DFT results

optB88-vdW predicts that Ga2AuAgTe4 (space group No. 1) (remark: doubtful: it includes the strain energy of another functional's geometry) has a mixing energy relative to AuGaTe2 and AgGaTe2 in the P1 structure of 10.26 meV/atom.